Simulation summary

An O atom (neighbours Ga at 1.88 Å (which has 3 O), Zn at 1.93 Å (4 O), In at 2.14 Å (6 O); 2.49 Å from the defect) at an O vacancy holding one H (charge -1; as H on metal; the missing O was bonded to 2 In and 2 Ga; nearest metals Ga at 1.6 Å, In at 2.1 Å, Ga at 2.2 Å, In at 2.8 Å and Zn at 3.4 Å) in amorphous indium gallium zinc oxide with an atomic ratio of In:Ga:Zn = 3:2:1 was studied in r2SCAN ΔSCF (remark: not checked against measurements; a learned potential made the glass; it may ionize in a larger cell; metals trap two of the electrons, and in HSE06 such forms are almost never as stable as charge +1; without the cell's charged background, about 0.2 eV higher per unit of positive charge), where its XPS chemical shift ΔE<sub>b</sub> of the O 1s level relative to its mean in the defect-free film equals -0.57 eV.
Within PBEsol ΔSCF on HSE06 geometries, an O atom (bonded to 2 Si at 1.60 to 1.63 Å with an angle of 154°; 4.2 Å from the defect's centre; 0.3 Å into the amorphous SiO2 from the interface) at a Si vacancy with added 3 H (charge -1; 3.3 Å into the Si from the interface) in a stack of SiO<sub>2</sub> on (001) silicon (model 3) (remark: atoms' shifts narrowly missed their lab check; one small model of the interface) is found to have an O 1s chemical shift relative to the same atom in the absence of the defect of -0.23 eV, an O 1s binding-energy shift excluding final-state screening, vs. the same atom with no defect of -0.26 eV and a final-state contribution to the O 1s core-level shift relative to the same atom without the defect of 0.03 eV.
Within HSE06 ΔSCF on r2SCAN geometries, interstitial copper complexed with a barium substitutional on hafnium in monoclinic HfO<sub>2</sub> in No. 14 (charge -1, atom: O with 2 Hf at 1.99 to 2.11 Å, 1 Cu at 2.04 Å and 1 Ba at 2.46 Å, 2.0 Å from the defect) (remark: such values missed their lab check) is found to have an O 1s core-level shift relative to the same site in the perfect crystal of -0.51 eV and an O 1s XPS chemical shift vs. the mean of all oxygen sites in the defect-free crystal of -0.77 eV.
Within r2SCAN ΔSCF, an O atom (neighbours In at 2.11 Å (which has 5 O), In at 2.21 Å (6 O), In at 2.36 Å (6 O), In at 2.45 Å (4 O); 3.62 Å from the defect) at an O vacancy holding one H (charge -1; as H on metal; the missing O was bonded to 1 In and 2 Ga; nearest metals Ga at 1.6 Å, In at 1.7 Å, Ga at 2.1 Å, In at 3.5 Å and In at 3.6 Å) in amorphous indium gallium zinc oxide with an atomic ratio of In:Ga:Zn = 4:1:1 (remark: not checked against measurements; a learned potential made the glass; it may ionize in a larger cell; metals trap two of the electrons, and in HSE06 such forms are almost never as stable as charge +1; without the cell's charged background, about 0.2 eV higher per unit of positive charge) is found to have a XPS chemical shift ΔE<sub>b</sub> of the O 1s level relative to its mean in the defect-free film of -0.44 eV.
An O atom (bonded to 1 O at 1.44 Å, 2 Hf at 2.25 to 2.37 Å and 1 La at 2.47 Å; bonded to the added La; 2.4 Å into the amorphous HfO2 from the interface) at an O vacancy with 2 La in place of 2 Hf beside it (charge +2; 1.5 Å into the amorphous HfO2 from the interface) in a stack of amorphous HfO2 on amorphous In2O3 was studied in HSE06 ΔSCF (remark: atoms' shifts narrowly missed their lab check; one small model of the interface; includes a wider rearrangement of the stack; includes this model's interface dipole), where its E<sub>B</sub> − ⟨E<sub>B</sub>⟩ for O 1s (average taken inside the amorphous In<sub>2</sub>O<sub>3</sub> without the defect) equals 2.79 eV.
Within PBEsol ΔSCF on r2SCAN+rVV10 geometries, an O atom (in C11H10Co2O5; bonded to C; O-C 1.14 Å) of the adsorbed product of the step CCTBA → CO* + C11H10Co2O5* (CCTBA dissociates at its Co-C bond) on bare Co(0001) surface (adsorbed at an areal density of 1.19/nm²) (remark: not checked against measurements; the product may have lower forms; a charge-transfer final state, so the main line may lie higher) is found to have a ΔE<sub>B</sub>(O 1s) + Φ(adsorbate-free surface), relative to gaseous Co2(CO)6(HC≡CtBu), O bonded to C of -1.80 eV.
Within PBEsol ΔSCF on r2SCAN+rVV10 geometries, an O atom (in AlHO; bonded to H and Al) of the adsorbed product of the step (O)2AlMe* + H2O → (O)2Al(OH)* + CH4 (earlier: AlMe3 monomer binds at O-H and loses Me as CH4, then the grafted group loses Me as CH4 to another O-H) on hydroxylated α-Al2O3(0001), with 15.3 bridging OH per nm² (coverage 0.73 per nm²) (remark: its lab check passed, but had no case like this; the product may have lower forms) is found to have an oxygen 1s core-electron binding energy shift (ΔCEBE) from the same level in the substrate of 1.44 eV.
Within HSE06 ΔSCF on r2SCAN geometries, an O atom (of a hydroxyl; neighbours In at 2.17 Å (which has 6 O), In at 2.20 Å (6 O), In at 2.44 Å (6 O); H at 1.020 Å; 1.02 Å from the defect) at interstitial H (charge +1; as a hydroxyl; nearest metals In at 2.5 Å, In at 2.6 Å, In at 2.8 Å, Ga at 2.8 Å and In at 3.1 Å) in amorphous In-Ga mixed oxide with a molar In-to-Ga ratio of 2:1 (remark: a learned potential made the glass; without the cell's charged background, about 0.2 eV higher per unit of positive charge) is found to have a XPS chemical shift ΔE<sub>b</sub> of the O 1s level relative to its mean in the defect-free film of 1.21 eV.
Within HSE06 ΔSCF on r2SCAN geometries, the O atom (of those within 4 Å) whose 1s level changes most at an O vacancy holding two H (charge 0) in amorphous indium gallium zinc oxide with an atomic ratio of In:Ga:Zn = 10:1:1 (remark: not checked against measurements; a learned potential made the glass; some sites include a lasting rearrangement of the glass) is found to have a mean O 1s core-level binding-energy shift over 7 sites (relative to the O mean in the defect-free film) of -0.05 eV, an O 1s core-level shift (CLS) from the mean O 1s BE of the defect-free film, minimum across 7 sites of -0.73 eV, a maximum ΔE<sub>B</sub>(O 1s) over 7 sites, referenced to the mean for O in the defect-free film of 0.38 eV and an O 1s XPS BE shift variability between sites (1 SD, n = 7) of 0.37 eV.
An O atom (bonded to Mo) of intact adsorbed MoO2Cl2 on bare Pd(111) (coverage 0.95 per nm²) was studied in PBEsol ΔSCF on r2SCAN+rVV10 geometries (remark: not checked against measurements; at best metastable, as a reacted form is lower), where its ΔBE(O 1s) vs. O bonded to Mo in MoO<sub>2</sub>Cl<sub>2</sub>(g) (adsorbate-free surface work function Φ added) equals -3.59 eV.
An O atom (bonded to 3 Hf at 2.00 to 2.12 Å; 2.6 Å from the defect's centre; 4.5 Å into the amorphous HfO2 from the SiO2/HfO2 interface nearest the channel's upper face) at an O vacancy (charge +2; 3.5 Å into the amorphous HfO2 from the SiO2/HfO2 interface nearest the channel's upper face) in a stack of HfO<sub>2</sub>-on-SiO<sub>2</sub> dielectric stack on the (001) surface of silicon was studied in HSE06 ΔSCF (remark: atoms' shifts narrowly missed their lab check; one small model of the interface; atoms move off their sites; the defect has rebonded away from its first site; a final state kept from drawing electrons into an empty level; includes this model's interface dipole), where its ΔBE of O 1s (reference: mean line inside the a-SiO<sub>2</sub> on top of the channel, defect absent) equals -1.38 eV.
Within r2SCAN ΔSCF on r2SCAN+rVV10 geometries, an O atom (in CH3O3Zn; bonded to 2 O) of the adsorbed product of the step O-ZnMe* + O3 → O-Zn(OOOMe)* (earlier: ZnMe2 binds at O-H and loses Me as CH4) on (101) surface of α-cristobalite SiO<sub>2</sub> with a single-silanol density of 4.9 nm⁻² (adsorbed at an areal density of 0.61/nm²) (remark: not checked against measurements; the product may have lower forms; less sure, as electrons probably drifted into a level that the hole pulls down) is found to have an oxygen 1s core-level binding-energy shift relative to O bonded to 2 O in gaseous O<sub>3</sub> of -6.84 eV and a ΔBE_fs(O 1s) relative to O bonded to 2 O in gas-phase O<sub>3</sub> of -2.02 eV.
Within r2SCAN ΔSCF on HSE06 geometries, an O atom (bonded to 3 Hf at 2.06 to 2.56 Å and 1 Zn at 2.13 Å; 2.2 Å from the defect's centre; 1.6 Å into the amorphous HfO2 from the interface) at an O vacancy (charge +2; 3.3 Å into the amorphous HfO2 from the interface) in a stack of bilayer of a-HfO<sub>2</sub> on top of a-InGaZnO<sub>4</sub> (remark: atoms' shifts narrowly missed their lab check; one small model of the interface) is found to have an O 1s chemical shift relative to the same atom in the absence of the defect of 0.53 eV.
An O atom (neighbours Ga at 1.84 Å (which has 4 O), Ga at 1.89 Å (3 O), In at 2.48 Å (6 O); 2.78 Å from the defect) at interstitial H (charge -1; as H on metal; nearest metals Ga at 1.6 Å, Ga at 2.9 Å, In at 3.4 Å, In at 3.4 Å and Ga at 3.5 Å) in amorphous In-Ga mixed oxide with a molar In-to-Ga ratio of 1:5 was studied in LAK ΔSCF on r2SCAN geometries (remark: not checked against measurements; a learned potential made the glass; usually not the lowest form at this charge; without the cell's charged background, about 0.2 eV higher per unit of positive charge), where its XPS chemical shift ΔE<sub>b</sub> of the O 1s level relative to its mean in the defect-free film equals -0.21 eV.
An O atom (neighbours Zn at 2.08 Å (which has 4 O), In at 2.11 Å (4 O), In at 2.11 Å (5 O), In at 2.35 Å (6 O); 1.98 Å from the defect) at an O vacancy (charge +2; the missing O was bonded to 2 In and 2 Zn; nearest metals Zn at 2.1 Å, In at 2.3 Å, In at 2.3 Å, Zn at 2.4 Å and Zn at 3.5 Å) in amorphous In-Ga-Zn oxide (In:Ga:Zn = 2:1:3) was studied in HSE06 ΔSCF on r2SCAN geometries (remark: not checked against measurements; a learned potential made the glass; without the cell's charged background, about 0.2 eV higher per unit of positive charge), where its XPS chemical shift ΔE<sub>b</sub> of the O 1s level relative to its mean in the defect-free film equals -0.03 eV.
A strontium substitutional on hafnium complexed with an aluminum substitutional on hafnium in HfZrO<sub>4</sub> in No. 7 (polar orthorhombic phase, Hf and Zr in alternate (001) planes, charge -3, atom: O with 1 Al at 1.82 Å, 1 Zr at 2.00 Å and 1 Sr at 2.36 Å, 1.8 Å from the defect) was studied in HSE06 ΔSCF on r2SCAN geometries (remark: such values missed their lab check), where its O 1s core-level shift relative to the same site in the perfect crystal equals -0.90 eV and its O 1s XPS chemical shift vs. the mean of all oxygen sites in the defect-free crystal equals -1.14 eV.
Within PBEsol ΔSCF on HSE06 geometries, an O atom (bonded to 1 Al at 1.82 Å and 2 Zr at 2.08 to 2.13 Å; 2.5 Å from the defect's centre; at the interface) at an O vacancy (charge 0; 1.8 Å into the amorphous ZrO2 from the interface) in a stack of amorphous ZrO2 on amorphous Al2O3 (remark: atoms' shifts narrowly missed their lab check; one small model of the interface) is found to have an O 1s chemical shift relative to the same atom in the absence of the defect of 0.14 eV, an O 1s binding-energy shift excluding final-state screening, vs. the same atom with no defect of 0.35 eV and a final-state contribution to the O 1s core-level shift relative to the same atom without the defect of -0.21 eV.
An O atom (bonded to P, and to Ru of the surface) of intact adsorbed BuPO3H2 on bare Ru(0001) (coverage 0.63 per nm²) was studied in PBEsol ΔSCF on r2SCAN+rVV10 geometries (remark: not checked against measurements), where its core-level O 1s binding-energy shift (relative to O bonded to P in gaseous BuPO3H2, after adding the adsorbate-free surface's work function) equals -0.22 eV.
An O atom (bonded to C, and to Ir of the surface) of intact adsorbed Co(CO)3(NO) on Ir(111) with one fcc-bound O atom per four top-layer Ir atoms (2×2 periodicity) (adsorbed at an areal density of 0.98/nm²) was studied in RPBE ΔSCF on r2SCAN+rVV10 geometries (remark: not checked against measurements; partly dissociated, with a bond stretched by over 18%; at best metastable, as a reacted form is lower), where its ΔBE(O 1s) vs. O bonded to C in Co(CO)<sub>3</sub>(NO)(g) (adsorbate-free surface work function Φ added) equals -3.71 eV.
An O atom (of a hydroxyl; neighbours Ga at 1.89 Å (which has 4 O), Ga at 2.05 Å (5 O); H at 0.985 Å; 0.99 Å from the defect) at interstitial H (charge -1; as a hydroxyl; nearest metals Ga at 2.3 Å, Ga at 2.3 Å, Ga at 2.4 Å, Ga at 2.5 Å and Ga at 2.9 Å) in amorphous Ga<sub>2</sub>O<sub>3</sub> (a-Ga<sub>2</sub>O<sub>3</sub>) was studied in HSE06 ΔSCF on r2SCAN geometries (remark: a learned potential made the glass; metals trap two of the electrons; includes a lasting rearrangement of the glass; without the cell's charged background, about 0.2 eV higher per unit of positive charge), where its XPS chemical shift ΔE<sub>b</sub> of the O 1s level relative to its mean in the defect-free film equals 0.99 eV.
An O atom (bonded to 1 C at 1.45 Å and 1 Si at 1.64 Å with an angle of 124°; 3.1 Å from the defect's centre; 1.1 Å into the amorphous SiO2 from the interface) at interstitial H (charge 0; spin moment 1 μB; 0.1 Å into the 4H-SiC from the interface) in a stack of SiO<sub>2</sub> on a 4H-SiC(1-100) substrate was studied in r2SCAN ΔSCF on HSE06 geometries (remark: atoms' shifts narrowly missed their lab check; one small model of the interface; the mean of any spin-split line), where its O 1s chemical shift relative to the same atom in the absence of the defect equals 0.10 eV.
Within HSE06 ΔSCF on r2SCAN+rVV10 geometries, an O atom (bonded to C and Al; accepting an H bond from N) of intact adsorbed AlMe2(OiPr) on β-Si3N4(0001) with 6.0 F and 6.0 NH per nm² (coverage 0.67 per nm²) (remark: not checked against measurements; at best metastable, as a reacted form is lower) is found to have an O 1s core-level shift with respect to O bound to C and Al in gaseous dimethylaluminum isopropoxide of -1.00 eV.
Within HSE06 ΔSCF on r2SCAN geometries, an O atom (neighbours Ga at 1.87 Å (which has 4 O), Zn at 1.89 Å (3 O), Zn at 1.99 Å (4 O), Zn at 2.37 Å (4 O); 2.66 Å from the defect) at an O vacancy (charge +2; the missing O was bonded to 1 Ga and 2 Zn; nearest metals Zn at 2.2 Å, Zn at 2.3 Å, Ga at 2.7 Å, Ga at 3.1 Å and Zn at 3.3 Å) in amorphous Ga-Zn oxide (Ga:Zn = 1:5) (remark: not checked against measurements; a learned potential made the glass; includes a lasting rearrangement of the glass; without the cell's charged background, about 0.2 eV higher per unit of positive charge) is found to have a XPS chemical shift ΔE<sub>b</sub> of the O 1s level relative to its mean in the defect-free film of 0.61 eV.
Within r2SCAN ΔSCF on HSE06 geometries, an O atom (bonded to 1 Si at 1.58 Å and 1 Hf at 2.03 Å with an angle of 114°; 3.2 Å from the defect's centre; 0.3 Å into the amorphous SiO2 from the interface) at an O vacancy with 2 Al in place of 2 Hf beside it (charge 0; 1.3 Å into the monoclinic HfO2 from the interface) in a stack of interface model of monoclinic HfO<sub>2</sub>(001) on a-SiO<sub>2</sub> (remark: atoms' shifts narrowly missed their lab check; one small model of the interface; includes this model's interface dipole) is found to have an O 1s XPS peak shift on the binding-energy scale, measured from the mean position inside the defect-free monoclinic-phase HfO<sub>2</sub> of 0.00 eV.
Within PBEsol ΔSCF on HSE06 geometries, an O atom (bonded to 1 Si at 1.64 Å, 1 Zr at 2.18 Å and 1 Hf at 2.35 Å; 3.9 Å from the defect's centre; 0.3 Å into the orthorhombic Hf0.5Zr0.5O2 from the interface) at an O vacancy with added 2 H (charge -2; 0.1 Å into the amorphous SiO2 from the interface) in a stack of layer of (100)-oriented o-Hf<sub>0.5</sub>Zr<sub>0.5</sub>O<sub>2</sub> with an amorphous SiO<sub>2</sub> underlayer (remark: atoms' shifts narrowly missed their lab check; one small model of the interface; the alloy is an ordered stand-in) is found to have an O 1s core-level binding energy shift, referenced to the mean line inside orthorhombic Hf<sub>0.5</sub>Zr<sub>0.5</sub>O<sub>2</sub> without the defect of 0.00 eV, an O 1s shift, initial-state part, relative to the mean line inside the defect-free orthorhombic Hf<sub>0.5</sub>Zr<sub>0.5</sub>O<sub>2</sub> of -0.55 eV and a final-state contribution to the O 1s core-level shift relative to the average line inside defect-free orthorhombic Hf<sub>0.5</sub>Zr<sub>0.5</sub>O<sub>2</sub> of 0.55 eV.
An O atom (bonded to 3 Al at 1.76 to 1.95 Å; 3.8 Å from the defect's centre; 5.6 Å into the amorphous Al2O3 from the interface) at interstitial H (charge +1; 4.9 Å into the amorphous Al2O3 from the interface) in a stack of bilayer of a-HfO<sub>2</sub> on top of a-Al<sub>2</sub>O<sub>3</sub> was studied in r2SCAN ΔSCF on HSE06 geometries (remark: atoms' shifts narrowly missed their lab check; one small model of the interface), where its E<sub>B</sub> − ⟨E<sub>B</sub>⟩ for O 1s (average taken inside the amorphous Al<sub>2</sub>O<sub>3</sub> without the defect) equals 0.60 eV.
An O atom (bonded to C and Al, and to Zr of the surface) of intact adsorbed AlMe2(OiPr) on clean (-111)-oriented monoclinic ZrO<sub>2</sub> surface (adsorbed at an areal density of 0.75/nm²) was studied in r2SCAN ΔSCF on r2SCAN+rVV10 geometries (remark: not checked against measurements), where its O 1s core-level shift with respect to O bound to C and Al in gaseous dimethylaluminum isopropoxide equals 0.07 eV, its initial-state part of the O 1s shift (relative to O bonded to C and Al in gaseous AlMe2(OiPr)) equals 1.56 eV and its final-state (screening) part of the O 1s shift (relative to O bonded to C and Al in gaseous AlMe2(OiPr)) equals -1.49 eV.